Relaxed structures from a DFT study of these cases:
- an S vacancy with added 2 H near the interface of amorphous HfO2 on monolayer MoS2
- an S vacancy near the interface of amorphous HfO2 on monolayer MoS2

They can include metastable forms and reference structures, such as a clean host or a free molecule. Learned potentials proposed many of the starting structures, and made any amorphous part.

A periodic cell (H10Hf46Mo16O96S31, net moment 2 μB), relaxed in r2SCAN+rVV10:
199
Lattice="12.6898 0 0 0 10.9897 0 0 0 19.6023" pbc="T T T"
S 4.484 1.391 1.526
S 7.675 1.382 1.477
S 2.856 4.147 1.543
S 6.077 4.144 1.482
S 9.259 4.11 1.538
S 12.424 4.126 1.548
S 1.321 6.893 1.536
S 7.658 6.872 1.51
S 10.845 6.867 1.509
S 2.922 9.64 1.534
S 6.072 9.598 1.527
S 12.448 9.645 1.518
S 9.261 9.652 1.538
S 1.323 1.392 1.557
S 10.857 1.39 1.567
S 4.464 6.884 1.557
Mo 6.1 0.447 3.033
Mo 4.486 3.259 3.037
Mo 2.929 0.481 3.122
Mo 9.232 0.483 3.087
Mo 12.435 0.456 3.114
Mo 1.302 3.213 3.124
Mo 7.635 3.202 3.064
Mo 10.84 3.224 3.116
Mo 2.896 5.971 3.109
Mo 6.075 5.955 3.075
Mo 9.241 5.961 3.066
Mo 12.427 5.968 3.09
Mo 1.33 8.722 3.09
Mo 4.487 8.707 3.101
Mo 7.659 8.696 3.072
Mo 10.858 8.705 3.058
H 3.728 1.877 4.039
H 4.543 0.555 4.059
S 7.595 1.389 4.637
S 6.053 4.096 4.626
S 9.217 4.136 4.636
S 7.661 6.872 4.628
S 10.817 6.877 4.615
S 6.09 9.637 4.643
S 9.256 9.601 4.592
S 12.43 9.599 4.632
S 1.319 1.365 4.682
S 10.809 1.379 4.663
S 2.929 4.132 4.663
S 12.418 4.156 4.668
S 1.32 6.89 4.661
S 4.506 6.876 4.651
S 2.915 9.635 4.678
H 9.025 10.144 6.687
H 11.244 7.466 7.012
O 2.505 2.067 7.22
H 9.029 3.434 7.155
O 12.077 2.605 7.333
O 11.913 10.698 7.272
H 6.302 5.459 7.43
O 12.135 7.545 7.376
O 9.162 10.821 7.36
Hf 10.735 1.227 7.551
O 1.603 4.795 7.606
O 6.712 6.334 7.553
O 3.649 6.656 7.625
O 5.338 3.91 7.787
O 4.317 9.826 7.819
O 8.957 2.841 7.923
O 1.913 9.811 7.966
Hf 3.108 0.548 8.318
O 5.181 1.121 8.25
Hf 1.054 2.884 8.336
Hf 3.606 4.763 8.269
O 11.026 5.016 8.343
Hf 12.666 9.32 8.411
O 7.574 9.006 8.477
Hf 0.111 5.85 8.566
Hf 3.263 8.253 8.637
Hf 6.601 2.621 8.656
Hf 5.989 10.241 8.847
O 1.305 7.542 9.058
O 7.509 0.705 9.25
O 1.052 1.143 9.296
Hf 7.213 7.072 9.263
O 10.48 0.744 9.448
O 9.124 6.462 9.424
O 10.716 8.877 9.413
Hf 9.11 10.09 9.409
O 2.989 3.229 9.576
O 7.484 4.437 9.559
Hf 9.617 4.429 9.611
O 5.306 8.117 9.576
O 0.6 4.288 9.901
O 3.713 5.587 10.153
O 3.178 0.21 10.322
O 12.202 6.575 10.445
O 0.453 9.734 10.363
O 5.958 2.57 10.52
O 11.135 3.221 10.58
O 3.066 8.322 10.767
O 5.8 10.605 10.78
Hf 10.225 7.382 10.943
O 8.452 8.569 10.851
O 8.57 2.684 11.011
O 6.512 6.258 11.098
Hf 1.176 0.552 11.191
Hf 0.889 7.963 11.179
Hf 10.322 1.599 11.324
Hf 4.629 7.001 11.303
O 8.887 10.963 11.318
Hf 7.114 1.096 11.427
Hf 2.95 4.029 11.438
O 10.269 5.368 11.383
Hf 6.857 4.195 11.556
Hf 12.213 4.704 11.634
Hf 4.048 10.221 11.86
O 1.526 5.47 11.961
O 1.803 2.335 12.09
O 11.655 8.295 12.13
O 12.061 0.792 12.203
O 4.894 4.293 12.276
O 5.253 8.636 12.487
O 2.085 10.279 12.493
Hf 8.279 9.333 12.764
O 6.874 2.47 13.04
O 8.213 4.715 13.033
O 9.299 7.429 12.991
O 1.526 7.921 13.037
O 4.555 0.66 13.052
O 3.775 6.589 13.146
O 7.152 10.915 13.184
O 9.826 1.729 13.305
O 12.328 3.614 13.368
O 9.975 9.868 13.525
O 2.802 4.061 13.679
O 12.217 6.188 13.65
Hf 1.809 6.109 13.991
Hf 11.203 0.392 14.143
Hf 1.346 2.631 14.141
Hf 11.082 7.976 14.063
O 6.045 5.994 14.195
Hf 8.559 3.056 14.285
Hf 5.053 7.791 14.337
Hf 5.92 0.928 14.45
Hf 4.662 4.508 14.442
Hf 8.081 6.325 14.394
O 7.213 8.357 14.396
Hf 1.626 9.49 14.386
O 12.277 9.623 14.558
O 1.733 0.577 14.669
O 3.581 9.139 14.837
O 4.813 2.546 15.134
O 10.022 6.208 15.135
Hf 11.593 4.818 15.172
O 0.962 4.601 15.323
O 12.47 1.798 15.351
O 1.395 7.57 15.382
O 7.548 1.83 15.541
O 10.211 3.309 15.465
O 7.838 4.569 15.514
O 3.459 5.862 15.478
O 5.734 10.339 15.663
O 10.208 0.575 15.816
O 9.947 8.752 15.88
O 2.29 2.633 16.109
O 12.014 6.595 16.405
O 5.272 7.84 16.366
O 7.879 6.972 16.476
O 5.316 4.546 16.604
Hf 7.112 8.937 16.586
O 1.666 9.714 16.646
Hf 1.304 0.758 16.718
Hf 3.922 9.554 16.846
Hf 11.25 2.131 17.041
Hf 4.259 2.501 17.098
Hf 10.196 7.151 17.109
O 11.859 4.131 17.162
Hf 0.849 7.771 17.247
O 8.105 10.571 17.167
O 3.368 0.57 17.296
Hf 1.252 4.026 17.292
Hf 7.226 5.113 17.329
O 12.099 0.162 17.413
Hf 3.832 6.032 17.447
Hf 10.285 10.224 17.357
Hf 7.773 1.596 17.511
O 3.093 7.957 17.804
O 5.825 1.607 17.921
O 1.651 5.966 17.85
O 11.63 8.504 17.937
O 0.572 2.255 18.015
O 7.85 3.479 18.147
O 3.277 4.041 18.052
O 5.678 9.491 18.136
O 9.773 1.319 18.198
O 9.198 5.697 18.229
O 8.975 8.547 18.251
O 5.7 6.149 18.514
H 5.868 10.368 18.506
H 9.573 4.907 18.635
H 5.865 6.967 18.999
H 8.854 8.387 19.193

A periodic cell (H10Hf46Mo16O96S31, net moment 2 μB), relaxed in r2SCAN+rVV10:
199
Lattice="12.6898 0 0 0 10.9897 0 0 0 19.6023" pbc="T T T"
S 4.487 1.393 1.525
S 7.678 1.383 1.475
S 2.859 4.149 1.541
S 6.08 4.146 1.48
S 9.262 4.112 1.536
S 12.426 4.127 1.547
S 1.324 6.894 1.535
S 7.661 6.873 1.508
S 10.848 6.868 1.507
S 2.925 9.642 1.532
S 6.075 9.599 1.526
S 12.451 9.646 1.516
S 9.264 9.653 1.536
S 1.326 1.393 1.556
S 10.859 1.391 1.565
S 4.467 6.885 1.555
Mo 6.104 0.448 3.032
Mo 4.488 3.26 3.035
Mo 2.931 0.482 3.12
Mo 9.235 0.485 3.086
Mo 12.437 0.457 3.112
Mo 1.305 3.214 3.123
Mo 7.638 3.203 3.062
Mo 10.842 3.225 3.115
Mo 2.898 5.972 3.108
Mo 6.078 5.956 3.074
Mo 9.244 5.962 3.064
Mo 12.43 5.969 3.088
Mo 1.332 8.723 3.088
Mo 4.49 8.709 3.1
Mo 7.662 8.697 3.071
Mo 10.861 8.707 3.056
H 3.734 1.876 4.038
H 4.545 0.558 4.056
S 7.598 1.39 4.636
S 6.056 4.097 4.624
S 9.22 4.137 4.634
S 4.508 6.877 4.65
S 7.664 6.873 4.627
S 10.82 6.879 4.613
S 6.093 9.638 4.642
S 9.259 9.603 4.59
S 12.433 9.6 4.631
S 1.322 1.366 4.68
S 10.811 1.38 4.661
S 2.932 4.133 4.662
S 12.421 4.157 4.667
S 1.322 6.891 4.659
S 2.917 9.636 4.676
H 9.025 10.143 6.685
H 11.245 7.465 7.01
O 2.505 2.066 7.219
H 9.029 3.433 7.153
O 12.077 2.605 7.332
O 11.912 10.697 7.271
H 6.303 5.458 7.429
O 12.135 7.545 7.375
O 9.161 10.82 7.359
Hf 10.735 1.226 7.55
O 1.603 4.794 7.605
O 6.712 6.334 7.551
O 3.649 6.655 7.623
O 5.338 3.91 7.786
O 4.317 9.825 7.818
O 8.957 2.841 7.922
O 1.913 9.81 7.965
O 5.181 1.121 8.249
Hf 3.108 0.547 8.317
Hf 1.054 2.883 8.335
Hf 3.606 4.762 8.268
O 11.025 5.016 8.342
Hf 12.666 9.319 8.41
O 7.574 9.005 8.476
Hf 0.111 5.849 8.564
Hf 3.263 8.252 8.635
Hf 6.601 2.62 8.655
Hf 5.989 10.241 8.845
O 1.305 7.541 9.057
O 7.509 0.704 9.248
O 1.051 1.142 9.294
Hf 7.212 7.071 9.261
O 10.48 0.744 9.447
O 9.124 6.462 9.422
O 10.716 8.877 9.412
Hf 9.109 10.089 9.408
O 2.989 3.229 9.575
O 7.483 4.437 9.557
Hf 9.617 4.429 9.61
O 5.306 8.116 9.574
O 0.6 4.287 9.899
O 3.713 5.586 10.151
O 3.178 0.21 10.32
O 12.202 6.575 10.443
O 0.453 9.733 10.361
O 5.958 2.57 10.519
O 11.134 3.22 10.578
O 3.066 8.321 10.766
O 8.451 8.568 10.85
O 5.8 10.604 10.779
Hf 10.225 7.382 10.941
O 8.569 2.684 11.009
O 6.512 6.258 11.096
Hf 1.176 0.552 11.19
Hf 0.889 7.962 11.177
Hf 10.322 1.599 11.323
Hf 4.629 7 11.302
O 8.887 10.962 11.316
Hf 7.114 1.096 11.426
Hf 2.95 4.028 11.437
O 10.268 5.368 11.381
Hf 6.857 4.194 11.554
Hf 12.213 4.703 11.633
Hf 4.048 10.22 11.859
O 1.525 5.47 11.96
O 1.802 2.335 12.088
O 11.655 8.294 12.129
O 12.061 0.792 12.202
O 4.894 4.292 12.274
O 5.253 8.636 12.486
O 2.085 10.279 12.491
Hf 8.279 9.333 12.763
O 6.874 2.47 13.039
O 8.213 4.715 13.032
O 9.299 7.428 12.99
O 1.525 7.921 13.036
O 4.554 0.659 13.05
O 3.775 6.588 13.145
O 7.152 10.915 13.183
O 9.826 1.729 13.304
O 12.328 3.613 13.367
O 9.975 9.868 13.524
O 12.217 6.187 13.649
O 2.802 4.061 13.678
Hf 1.809 6.109 13.989
Hf 11.203 0.392 14.142
Hf 1.346 2.63 14.139
Hf 11.082 7.976 14.062
O 6.045 5.994 14.194
Hf 8.558 3.056 14.284
Hf 5.052 7.791 14.336
Hf 5.919 0.928 14.449
Hf 4.661 4.508 14.441
Hf 8.08 6.324 14.392
O 7.213 8.357 14.395
Hf 1.625 9.49 14.384
O 12.276 9.623 14.557
O 1.733 0.577 14.668
O 3.581 9.138 14.836
O 4.812 2.545 15.133
O 10.022 6.207 15.133
Hf 11.592 4.817 15.171
O 12.47 1.797 15.35
O 0.962 4.6 15.322
O 1.394 7.57 15.381
O 7.548 1.829 15.54
O 10.211 3.309 15.464
O 7.838 4.569 15.512
O 3.459 5.861 15.477
O 5.734 10.339 15.662
O 10.207 0.575 15.815
O 9.947 8.752 15.879
O 2.29 2.633 16.108
O 12.014 6.595 16.403
O 5.272 7.84 16.365
O 7.878 6.971 16.475
O 5.316 4.545 16.602
Hf 7.112 8.937 16.585
O 1.666 9.714 16.645
Hf 1.304 0.758 16.716
Hf 3.922 9.553 16.845
Hf 11.25 2.13 17.039
Hf 4.259 2.501 17.097
Hf 10.195 7.151 17.107
O 11.859 4.13 17.16
Hf 0.849 7.77 17.246
O 8.104 10.571 17.166
O 3.368 0.569 17.295
Hf 1.252 4.025 17.291
Hf 7.226 5.113 17.328
O 12.099 0.162 17.412
Hf 3.831 6.031 17.446
Hf 10.285 10.224 17.356
Hf 7.773 1.596 17.509
O 1.651 5.965 17.849
O 3.093 7.956 17.803
O 5.825 1.607 17.92
O 11.629 8.503 17.935
O 0.571 2.255 18.013
O 7.85 3.479 18.146
O 3.277 4.04 18.051
O 5.678 9.49 18.135
O 9.773 1.319 18.197
O 9.198 5.697 18.228
O 8.974 8.546 18.25
O 5.7 6.149 18.512
H 5.868 10.367 18.505
H 9.573 4.906 18.634
H 5.865 6.966 18.997
H 8.854 8.384 19.191

A periodic cell (H10Hf46Mo16O96S31, charge -1, net moment 1 μB), relaxed in r2SCAN+rVV10:
199
Lattice="12.6898 0 0 0 10.9897 0 0 0 19.6023" pbc="T T T"
S 1.262 1.435 1.542
S 4.424 1.448 1.525
S 7.602 1.437 1.514
S 2.791 4.185 1.514
S 6.068 4.194 1.475
S 1.253 6.931 1.51
S 4.411 6.923 1.513
S 7.626 6.942 1.496
S 10.793 6.924 1.507
S 2.852 9.663 1.486
S 6.021 9.672 1.516
S 9.206 9.725 1.536
S 12.384 9.708 1.513
S 10.795 1.453 1.584
S 9.222 4.165 1.551
S 12.377 4.164 1.558
Mo 4.447 3.344 3.027
Mo 6.034 6.016 3.043
Mo 2.873 0.467 3.05
Mo 5.986 0.483 3.052
Mo 9.173 0.544 3.1
Mo 12.386 0.518 3.112
Mo 1.281 3.259 3.124
Mo 7.596 3.276 3.077
Mo 10.793 3.28 3.134
Mo 2.84 6.007 3.071
Mo 9.196 6.022 3.067
Mo 12.375 6.018 3.083
Mo 4.434 8.746 3.057
Mo 1.278 8.758 3.061
Mo 7.599 8.763 3.06
Mo 10.802 8.764 3.053
H 4.421 0.611 4.073
H 4.478 2.244 4.304
S 1.332 1.401 4.643
S 7.518 1.442 4.639
S 2.893 4.181 4.644
S 6.016 4.201 4.61
S 1.28 6.934 4.634
S 4.449 6.921 4.607
S 7.601 6.939 4.61
S 10.772 6.939 4.614
S 12.391 9.649 4.613
S 2.87 9.664 4.634
S 6.006 9.675 4.638
S 9.193 9.655 4.586
S 10.762 1.429 4.68
S 9.174 4.204 4.651
S 12.388 4.208 4.669
H 9.002 10.145 6.671
H 11.331 7.453 6.906
H 9.018 3.414 7.145
O 2.526 2.058 7.238
O 11.935 10.694 7.292
O 12.082 2.598 7.362
H 6.314 5.441 7.413
O 12.173 7.529 7.374
O 9.181 10.789 7.368
Hf 10.743 1.215 7.529
O 1.613 4.777 7.62
O 6.72 6.312 7.564
O 3.666 6.632 7.638
O 5.352 3.886 7.796
O 4.328 9.804 7.827
O 8.958 2.833 7.925
O 1.927 9.789 7.978
Hf 3.121 0.527 8.318
O 5.193 1.1 8.257
Hf 1.068 2.866 8.343
Hf 3.618 4.738 8.264
O 11.038 5.001 8.353
Hf 12.68 9.303 8.41
O 7.586 8.984 8.483
Hf 0.123 5.834 8.565
Hf 3.277 8.231 8.641
Hf 6.616 2.6 8.652
Hf 6.002 10.221 8.846
O 1.322 7.517 9.072
O 7.521 0.683 9.251
O 1.071 1.124 9.302
Hf 7.224 7.05 9.265
O 10.478 0.737 9.438
O 9.136 6.442 9.429
O 10.732 8.86 9.421
Hf 9.125 10.071 9.403
O 3.006 3.213 9.587
O 7.495 4.419 9.565
Hf 9.628 4.409 9.611
O 5.319 8.095 9.582
O 0.616 4.269 9.912
O 3.725 5.569 10.155
O 3.195 0.191 10.324
O 12.212 6.557 10.447
O 0.468 9.714 10.367
O 5.974 2.548 10.521
O 11.146 3.204 10.584
O 3.082 8.304 10.774
O 5.815 10.582 10.781
Hf 10.237 7.364 10.943
O 8.465 8.548 10.855
O 8.582 2.663 11.01
O 6.526 6.238 11.104
Hf 1.193 0.532 11.194
Hf 0.902 7.942 11.181
Hf 10.335 1.577 11.316
Hf 4.643 6.978 11.305
O 8.9 10.941 11.317
Hf 7.128 1.075 11.426
Hf 2.959 4.016 11.439
O 10.28 5.35 11.386
Hf 6.869 4.173 11.557
Hf 12.224 4.688 11.635
Hf 4.062 10.198 11.86
O 1.536 5.459 11.966
O 1.817 2.316 12.094
O 11.668 8.274 12.133
O 12.074 0.773 12.198
O 4.906 4.272 12.276
O 5.269 8.615 12.489
O 2.101 10.259 12.496
Hf 8.29 9.312 12.765
O 6.888 2.449 13.041
O 8.227 4.693 13.033
O 9.313 7.408 12.994
O 1.54 7.904 13.041
O 4.571 0.634 13.054
O 3.788 6.569 13.147
O 7.167 10.895 13.185
O 9.839 1.709 13.3
O 12.343 3.598 13.37
O 9.987 9.848 13.523
O 2.813 4.046 13.681
O 12.231 6.172 13.658
Hf 1.821 6.092 13.996
Hf 11.215 0.375 14.14
Hf 1.359 2.613 14.142
Hf 11.093 7.958 14.067
O 6.06 5.974 14.19
Hf 8.571 3.033 14.286
Hf 5.066 7.771 14.339
Hf 4.674 4.492 14.446
Hf 8.095 6.303 14.395
O 7.227 8.334 14.398
Hf 1.638 9.471 14.389
Hf 5.934 0.905 14.454
O 12.289 9.607 14.552
O 1.746 0.558 14.667
O 3.592 9.115 14.838
O 4.823 2.524 15.128
O 10.037 6.188 15.137
Hf 11.605 4.798 15.178
O 12.48 1.778 15.344
O 0.975 4.583 15.327
O 1.397 7.552 15.386
O 7.563 1.807 15.543
O 10.225 3.289 15.461
O 7.851 4.548 15.508
O 3.473 5.848 15.479
O 5.745 10.312 15.659
O 10.221 0.553 15.811
O 9.969 8.727 15.877
O 2.3 2.614 16.106
O 12.028 6.567 16.42
O 5.284 7.816 16.364
O 7.895 6.948 16.475
O 5.332 4.527 16.588
Hf 7.122 8.908 16.596
O 1.678 9.696 16.645
Hf 1.318 0.739 16.716
Hf 3.936 9.534 16.847
Hf 11.263 2.107 17.04
Hf 4.272 2.482 17.095
Hf 10.212 7.132 17.116
O 11.872 4.106 17.16
O 8.118 10.545 17.15
O 3.382 0.55 17.286
Hf 1.266 4.006 17.297
Hf 7.246 5.087 17.332
Hf 0.865 7.751 17.256
O 12.113 0.14 17.401
Hf 10.299 10.205 17.36
Hf 7.784 1.566 17.518
Hf 3.848 6.014 17.453
O 1.669 5.945 17.847
O 3.101 7.937 17.793
O 5.836 1.589 17.907
O 11.645 8.488 17.931
O 0.581 2.232 18.004
O 3.293 4.022 18.04
O 7.88 3.45 18.128
O 5.69 9.458 18.131
O 9.789 1.282 18.19
O 9.209 5.676 18.224
O 8.992 8.531 18.252
O 5.718 6.103 18.499
H 5.878 10.309 18.555
H 9.576 4.912 18.684
H 5.879 6.821 19.123
H 8.87 8.386 19.197

A periodic cell (H10Hf46Mo16O96S31, charge -2), relaxed in r2SCAN+rVV10:
199
Lattice="12.6898 0 0 0 10.9897 0 0 0 19.6023" pbc="T T T"
S 1.234 1.475 1.509
S 4.426 1.461 1.495
S 7.612 1.477 1.514
S 2.807 4.203 1.505
S 6.079 4.223 1.469
S 9.237 4.206 1.536
S 12.38 4.194 1.544
S 1.258 6.941 1.499
S 4.41 6.95 1.511
S 7.617 6.979 1.489
S 10.796 6.953 1.497
S 2.851 9.657 1.46
S 6.001 9.735 1.54
S 12.38 9.735 1.496
S 9.196 9.756 1.519
S 10.788 1.488 1.575
Mo 2.826 0.483 3.006
Mo 4.475 3.339 2.992
Mo 6.032 6.044 3.038
Mo 1.273 8.774 3.041
Mo 7.59 8.802 3.048
Mo 10.8 8.796 3.035
Mo 6.006 0.585 3.063
Mo 9.175 0.577 3.091
Mo 12.381 0.55 3.095
Mo 1.28 3.278 3.108
Mo 7.626 3.315 3.061
Mo 10.798 3.316 3.125
Mo 2.845 6.015 3.064
Mo 12.379 6.042 3.073
Mo 9.201 6.057 3.059
Mo 4.416 8.774 3.055
H 4.218 0.715 4.077
H 4.993 2.019 4.064
S 1.335 1.427 4.627
S 2.926 4.149 4.632
S 6.021 4.223 4.596
S 9.183 4.244 4.644
S 1.286 6.949 4.623
S 4.443 6.943 4.598
S 7.599 6.976 4.601
S 10.777 6.975 4.601
S 2.848 9.695 4.611
S 5.997 9.743 4.625
S 9.188 9.684 4.569
S 12.391 9.676 4.59
S 7.551 1.488 4.655
S 10.766 1.459 4.675
S 12.397 4.234 4.66
H 8.979 10.124 6.65
H 11.394 7.428 6.81
H 8.988 3.381 7.133
O 2.522 2.037 7.255
O 11.93 10.674 7.305
O 12.06 2.577 7.391
H 6.303 5.414 7.38
O 12.181 7.502 7.37
O 9.173 10.744 7.368
Hf 10.725 1.189 7.501
O 1.596 4.746 7.628
O 6.703 6.279 7.569
O 3.657 6.595 7.643
O 5.342 3.849 7.799
O 4.315 9.768 7.833
O 8.936 2.812 7.923
O 1.915 9.754 7.987
Hf 3.603 4.7 8.25
Hf 3.109 0.494 8.315
O 5.181 1.066 8.26
Hf 1.056 2.835 8.349
O 11.026 4.973 8.36
Hf 12.668 9.273 8.406
O 7.573 8.948 8.487
Hf 6.606 2.567 8.645
Hf 0.109 5.806 8.56
Hf 3.264 8.195 8.641
Hf 5.991 10.187 8.839
O 1.312 7.48 9.082
O 7.508 0.648 9.248
O 1.062 1.091 9.306
Hf 7.209 7.015 9.263
O 10.45 0.717 9.422
O 9.122 6.409 9.429
O 10.723 8.831 9.424
Hf 9.115 10.041 9.394
O 2.997 3.185 9.593
O 7.481 4.389 9.569
Hf 9.614 4.377 9.607
O 5.306 8.059 9.582
O 0.609 4.239 9.921
O 3.708 5.54 10.149
O 3.186 0.161 10.324
O 12.196 6.526 10.445
O 0.457 9.681 10.368
O 5.965 2.513 10.518
O 11.132 3.175 10.585
O 3.071 8.275 10.775
O 5.804 10.546 10.778
Hf 10.223 7.334 10.942
O 8.453 8.516 10.856
O 8.569 2.628 11.007
O 6.513 6.204 11.105
Hf 1.183 0.499 11.194
Hf 0.888 7.908 11.182
Hf 10.322 1.543 11.305
Hf 4.63 6.942 11.301
O 8.887 10.908 11.314
Hf 7.116 1.04 11.423
Hf 2.939 3.993 11.434
O 10.264 5.319 11.386
Hf 6.854 4.137 11.555
Hf 12.207 4.66 11.633
Hf 4.051 10.162 11.855
O 1.517 5.44 11.967
O 1.803 2.285 12.094
O 11.655 8.241 12.134
O 12.06 0.741 12.191
O 4.888 4.239 12.269
O 5.257 8.581 12.486
O 2.092 10.229 12.497
Hf 8.275 9.277 12.764
O 6.874 2.413 13.04
O 8.215 4.656 13.03
O 9.3 7.374 12.994
O 1.528 7.876 13.042
O 4.563 0.592 13.057
O 3.771 6.537 13.14
O 7.155 10.862 13.188
O 9.825 1.677 13.294
O 12.33 3.571 13.368
O 9.973 9.815 13.519
O 2.795 4.019 13.679
O 12.217 6.144 13.66
Hf 1.806 6.065 13.997
Hf 11.2 0.344 14.135
Hf 1.343 2.585 14.14
Hf 11.077 7.927 14.07
O 6.046 5.939 14.176
Hf 8.555 2.996 14.288
Hf 5.05 7.734 14.336
Hf 4.658 4.46 14.443
Hf 8.08 6.268 14.392
O 7.211 8.298 14.395
Hf 1.627 9.441 14.391
Hf 5.923 0.869 14.461
O 12.277 9.577 14.546
O 1.73 0.529 14.663
O 3.581 9.086 14.841
O 4.804 2.489 15.118
O 10.023 6.154 15.136
Hf 11.59 4.768 15.178
O 12.463 1.748 15.336
O 0.961 4.555 15.327
O 1.379 7.525 15.386
O 7.549 1.77 15.548
O 10.211 3.256 15.454
O 7.833 4.514 15.502
O 3.462 5.825 15.472
O 5.731 10.282 15.676
O 10.207 0.518 15.803
O 9.954 8.691 15.872
O 2.28 2.585 16.1
O 12.014 6.536 16.421
O 5.27 7.778 16.352
O 7.882 6.907 16.468
O 5.317 4.496 16.571
Hf 7.112 8.863 16.61
O 1.665 9.667 16.642
Hf 1.303 0.71 16.712
Hf 3.932 9.507 16.853
Hf 11.245 2.074 17.036
Hf 4.254 2.457 17.088
Hf 10.198 7.101 17.119
O 8.106 10.508 17.134
O 11.854 4.074 17.154
O 3.368 0.52 17.277
Hf 1.249 3.977 17.298
Hf 7.236 5.048 17.333
Hf 0.851 7.723 17.26
O 12.1 0.107 17.388
Hf 10.283 10.174 17.362
Hf 7.76 1.522 17.53
Hf 3.835 5.987 17.452
O 1.653 5.917 17.837
O 3.084 7.906 17.778
O 5.816 1.584 17.896
O 11.626 8.462 17.924
O 0.559 2.2 17.991
O 3.275 3.997 18.024
O 7.893 3.411 18.103
O 5.684 9.357 18.139
O 9.777 1.234 18.181
O 9.188 5.65 18.22
O 8.967 8.5 18.243
O 5.703 6.055 18.485
H 9.546 4.919 18.74
H 5.881 10.085 18.744
H 5.847 6.687 19.202
H 8.837 8.359 19.189
